DFT results

Q: What does DFT-PBEsol give for an ultrathin sheet of SnSSe (on the lattice of WSSe) (remark: doubtful)?
A: The work function is 5.39 eV.